elementary step RuOF4* + Si* → RuOF3* + SiF* on Ru(0001) / rev-vdW-DF2 (remark: this method missed its lab check) / Ea relative to separately adsorbed reactants: 0.42 eV
reaction step from MoO2I2* and BH2* to MoO2I* and BH2I* on the Mo(321) facet / r²SCAN+rVV10//rev-vdW-DF2 (remark: the same calculation in rev-vdW-DF2 missed its lab check; only an estimate, as no saddle converged) / Ea relative to separately adsorbed reactants: 1.65 eV
reaction TiF4* + Si* → TiF3* + SiF* on Si-terminated C49-TiSi2(021) (axes a < c < b) / RPBE//rev-vdW-DF2 (remark: DFT didn't follow the whole path) / Ea relative to separately adsorbed reactants: 0.75 eV
reaction between RhCl(CO)2 and SiH3 adsorbates giving surface-bound Rh(CO)2 and SiH3Cl on the Si-terminated (011) face of MnP-structured RhSi (axes chosen so that b < a < c) / rev-vdW-DF2 (remark: this method missed its lab check; further bonds break past the saddle) / Ea relative to separately adsorbed reactants: 0.95 eV